First-principles data

DFT (r2SCAN) run on Al vacancy on Al-terminated L12 Al3Sc(110), bulk-terminated, minimum-surface-energy termination (remark: not checked against measurements) finished: attempt frequency ν0 (Vineyard) across [001] = 10 THz, modulus of the imaginary normal-mode frequency at the saddle-point configuration, across [001] = 4.3 THz
DFT (r2SCAN) run on the Si vacancy on Ni/Si-terminated δ-Ni2Si(001), ideal cut, lowest-energy termination (remark: not checked against measurements; its lowest form is Si vacancy plus Ni vacancy plus Ni adatom; a lower path may exist; a lower form of the defect may exist; may not be converged with the cell's size; this ideal face wouldn't be stable in equilibrium) finished: attempt frequency ν0 (Vineyard) across [010] = 11 THz, modulus of the imaginary normal-mode frequency at the saddle-point configuration, across [010] = 2.2 THz